Computed values

1. Y$_{3}$CBi (Cmmm): r2SCAN meta-GGA ratio of the second-greatest to the greatest of the three principal plasma energies 0.92, share of sunlight that a flat surface absorbs 57 %, plasmonic quality −ε1/ε2 at 1550 nm 0.02, reflectance at 1550 nm 57 %, contrast of the reflectance between polarisations at 1550 nm 2 points
2. AgPd$_{5}$Sc$_{2}$ (Pbam): r2SCAN meta-GGA ratio of the second-greatest to the greatest of the three principal plasma energies 1, share of sunlight that a flat surface absorbs 45 %, transmittance of daylight through a film 10 nm thick 10 %, plasmonic quality −ε1/ε2 at 633 nm 0.00, reflectance at 633 nm 56 %, contrast of the reflectance between polarisations at 633 nm 2 points
3. VMoAs2 (Pmc21): r2SCAN meta-GGA ratio of the second-greatest to the greatest of the three principal plasma energies 0.92, share of sunlight that a flat surface absorbs 47 %, transmittance of daylight through a film 200 nm thick 0.00 %, plasmonic quality −ε1/ε2 at 555 nm 0.00, reflectance at 555 nm 47 %, contrast of the reflectance between polarisations at 555 nm 3 points
4. Pb$_{2}$Zr$_{6}$O (P4/mnc): r2SCAN meta-GGA ratio of the second-greatest to the greatest of the three principal plasma energies 1, share of sunlight that a flat surface absorbs 43 %, transmittance of daylight through a film 200 nm thick 0.00 %, plasmonic quality −ε1/ε2 at 555 nm 0.00, reflectance at 555 nm 48 %, contrast of the reflectance between polarisations at 555 nm 3 points
5. tetragonal W$_{5}$Si$_{3}$: r2SCAN meta-GGA ratio of the second-greatest to the greatest of the three principal plasma energies 1, share of sunlight that a flat surface absorbs 39 %, transmittance of daylight through a film 200 nm thick 0.00 %, plasmonic quality −ε1/ε2 at 555 nm 0.00, reflectance at 555 nm 52 %, contrast of the reflectance between polarisations at 555 nm 5 points
6. MnHfGe (P-62m): r2SCAN meta-GGA ratio of the second-greatest to the greatest of the three principal plasma energies 0.53, share of sunlight that a flat surface absorbs 48 %, transmittance of daylight through a film 10 nm thick 24 %, plasmonic quality −ε1/ε2 at 633 nm 0.00, reflectance at 633 nm 50 %, contrast of the reflectance between polarisations at 633 nm 3 points
7. Ta$_{5}$TiC$_{4}$ (C2/m): r2SCAN meta-GGA ratio of the second-greatest to the greatest of the three principal plasma energies 0.85, share of sunlight that a flat surface absorbs 47 %, transmittance of daylight through a film 200 nm thick 0.00 %, plasmonic quality −ε1/ε2 at 555 nm 0.00, reflectance at 555 nm 49 %, contrast of the reflectance between polarisations at 555 nm 3 points
8. Zn$_{3}$MnHf$_{4}$ (P4/mmm): r2SCAN meta-GGA ratio of the second-greatest to the greatest of the three principal plasma energies 1, share of sunlight that a flat surface absorbs 47 %, transmittance of daylight through a film 200 nm thick 0.00 %, plasmonic quality −ε1/ε2 at 555 nm 0.00, reflectance at 555 nm 53 %, contrast of the reflectance between polarisations at 555 nm 1 points
9. La4Sb2Te (I-42d): r2SCAN+rVV10 ratio of the second-greatest to the greatest of the three principal plasma energies 0.94, share of sunlight that a flat surface absorbs 53 %, transmittance of daylight through a film 10 nm thick 58 %, plasmonic quality −ε1/ε2 at 633 nm 0.00, reflectance at 633 nm 27 %, contrast of the reflectance between polarisations at 633 nm 3 points
10. beta-MoB (Cmcm): r2SCAN meta-GGA ratio of the second-greatest to the greatest of the three principal plasma energies 0.88, share of sunlight that a flat surface absorbs 35 %, transmittance of daylight through a film 10 nm thick 24 %, plasmonic quality −ε1/ε2 at 633 nm 0.45, reflectance at 633 nm 63 %, contrast of the reflectance between polarisations at 633 nm 9 points
11. Sc2AlN (C2/c): r2SCAN meta-GGA ratio of the second-greatest to the greatest of the three principal plasma energies 0.98, share of sunlight that a flat surface absorbs 49 %, transmittance of daylight through a film 10 nm thick 33 %, plasmonic quality −ε1/ε2 at 633 nm 0.00, reflectance at 633 nm 47 %, contrast of the reflectance between polarisations at 633 nm 8 points
12. FeMn$_{3}$ (Immm): r2SCAN meta-GGA ratio of the second-greatest to the greatest of the three principal plasma energies 0.75, share of sunlight that a flat surface absorbs 38 %, transmittance of daylight through a film 10 nm thick 15 %, plasmonic quality −ε1/ε2 at 633 nm 0.03, reflectance at 633 nm 63 %, contrast of the reflectance between polarisations at 633 nm 3 points
13. Pb$_{3}$CuHf$_{5}$ (P6$_{3}$/mcm): r2SCAN meta-GGA ratio of the second-greatest to the greatest of the three principal plasma energies 0.43, share of sunlight that a flat surface absorbs 48 %, transmittance of daylight through a film 200 nm thick 0.00 %, plasmonic quality −ε1/ε2 at 555 nm 0.00, reflectance at 555 nm 49 %, contrast of the reflectance between polarisations at 555 nm 2 points
14. Bi$_{2}$MnTi$_{4}$ (I4/mcm): r2SCAN+rVV10 ratio of the second-greatest to the greatest of the three principal plasma energies 0.43, share of sunlight that a flat surface absorbs 47 %, transmittance of daylight through a film 10 nm thick 20 %, plasmonic quality −ε1/ε2 at 633 nm 0.00, reflectance at 633 nm 53 %, contrast of the reflectance between polarisations at 633 nm 2 points
15. Hf$_{2}$Sc$_{3}$Sb$_{3}$ (P6$_{3}$/mcm): r2SCAN+rVV10 ratio of the second-greatest to the greatest of the three principal plasma energies 0.66, share of sunlight that a flat surface absorbs 49 %, transmittance of daylight through a film 10 nm thick 35 %, plasmonic quality −ε1/ε2 at 633 nm 0.00, reflectance at 633 nm 43 %, contrast of the reflectance between polarisations at 633 nm 1 points
16. Sc5SbTe4 (I4/m): r2SCAN meta-GGA ratio of the second-greatest to the greatest of the three principal plasma energies 0.94, share of sunlight that a flat surface absorbs 56 %, transmittance of daylight through a film 10 nm thick 59 %, plasmonic quality −ε1/ε2 at 633 nm 0.00, reflectance at 633 nm 24 %, contrast of the reflectance between polarisations at 633 nm 1 points
17. LiMn2Ni9 (P4/mmm): r2SCAN meta-GGA ratio of the second-greatest to the greatest of the three principal plasma energies 1, share of sunlight that a flat surface absorbs 34 %, transmittance of daylight through a film 200 nm thick 0.00 %, plasmonic quality −ε1/ε2 at 555 nm 0.30, reflectance at 555 nm 61 %, contrast of the reflectance between polarisations at 555 nm 4 points
18. Zr$_{4}$SiC$_{3}$ (Cmcm): r2SCAN meta-GGA ratio of the second-greatest to the greatest of the three principal plasma energies 1, share of sunlight that a flat surface absorbs 51 %, transmittance of daylight through a film 200 nm thick 0.00 %, plasmonic quality −ε1/ε2 at 555 nm 0.00, reflectance at 555 nm 50 %, contrast of the reflectance between polarisations at 555 nm 9 points
19. CoTiZr (Pnma): r2SCAN meta-GGA ratio of the second-greatest to the greatest of the three principal plasma energies 0.89, share of sunlight that a flat surface absorbs 43 %, transmittance of daylight through a film 10 nm thick 16 %, plasmonic quality −ε1/ε2 at 633 nm 0.00, reflectance at 633 nm 54 %, contrast of the reflectance between polarisations at 633 nm 10 points
20. PtCaGe (Pnma): r2SCAN meta-GGA ratio of the second-greatest to the greatest of the three principal plasma energies 0.86, share of sunlight that a flat surface absorbs 43 %, transmittance of daylight through a film 10 nm thick 47 %, plasmonic quality −ε1/ε2 at 633 nm 0.38, reflectance at 633 nm 55 %, contrast of the reflectance between polarisations at 633 nm 31 points
21. Co$_{6}$FeMn (Amm2): r2SCAN meta-GGA ratio of the second-greatest to the greatest of the three principal plasma energies 1, share of sunlight that a flat surface absorbs 35 %, transmittance of daylight through a film 10 nm thick 21 %, plasmonic quality −ε1/ε2 at 633 nm 0.08, reflectance at 633 nm 56 %, contrast of the reflectance between polarisations at 633 nm 2 points
22. Nb$_{5}$Ca$_{3}$Ba$_{8}$O$_{24}$ (I4/mmm): r2SCAN meta-GGA ratio of the second-greatest to the greatest of the three principal plasma energies 1, share of sunlight that a flat surface absorbs 87 %, transmittance of daylight through a film 10 nm thick 96 %, plasmonic quality −ε1/ε2 at 633 nm 0.00, reflectance at 633 nm 13 %, contrast of the reflectance between polarisations at 633 nm 1 points
23. Ta$_{3}$SiN$_{4}$ (Pm-3m): r2SCAN meta-GGA ratio of the second-greatest to the greatest of the three principal plasma energies 1, share of sunlight that a flat surface absorbs 22 %, transmittance of daylight through a film 10 nm thick 24 %, plasmonic quality −ε1/ε2 at 532 nm 0.855, reflectance at 532 nm 68 %, contrast of the reflectance between polarisations at 532 nm 0 points
24. Mg5Pd2In4 (Pbam): r2SCAN meta-GGA ratio of the second-greatest to the greatest of the three principal plasma energies 0.83, share of sunlight that a flat surface absorbs 20 %, transmittance of daylight through a film 10 nm thick 20 %, plasmonic quality −ε1/ε2 at 633 nm 1.10, reflectance at 633 nm 78 %, contrast of the reflectance between polarisations at 633 nm 21 points